crystal & symmetry & system & method & remark & net moment [μB per atom] \\
\hline
tetragonal Cu2 S4 V1 Zn1 & I-42m, #121 & - & DFT-r2SCAN & - & 0.12 \\
cubic Cr1 Rb3 Te4 & I-43m, #217 & under biaxial strain of -1% in the (001) plane & WC & - & 0.13 \\
Ti2Nb2CrN5 & R-3m & R-3m order with 14% unlike pairs & HISS & - & 0.16 \\
CoFe3Ni4 & P4/mmm & +3% shear strain between [100] and [001] & SOGGA & - & 1.48 \\
orthorhombic K1 Np2 Te6 & Immm, #71 & - & HISS & - & 0.67 \\
tetragonal Co1 La2 Ni4 Si3 & P-4m2, #115 & - & WC & - & 0.22 \\
tetragonal ordered Mn3Si0.5Ge0.5C & I-42m, #121 & - & DFT (LDA) & - & 1.03 \\
trigonal F6 K1 Mn1 V1 & P312, #149 & under biaxial strain of -3% in the (0001) plane & DFT-PBEsol & - & 0.78 \\
BaCu3O4 & Cmmm & - & AM05 & doubtful & 0.00 \\
tetragonal Ca1 Fe4 Ge4 La1 & P4/mmm, #123 & - & optB86b-vdW+SOC & - & 0.18 \\
Ba2FePbO6 & Fm-3m & - & vdW-DF-cx & not the ground state & 0.34 \\
TiVO4 & Pmc21 & +1.5% biaxial strain in the (001) plane & BLYP & - & 0.17 \\
orthorhombic Cu7 Ni5 & Cmmm, #65 & - & optB88-vdW & - & 0.09 \\
cubic Mn1 Pt12 Ti3 & Im-3m, #229 & - & DFT-r2SCAN & - & 0.33 \\
tetragonal As2 La2 Mn1 O2 Zn1 & P-4m2, #115 & - & DFT-HSE06 & - & 0.00 \\
monoclinic B8 Co3 Fe5 & Cm, #8 & - & DFT-PBEsol & - & 0.33 \\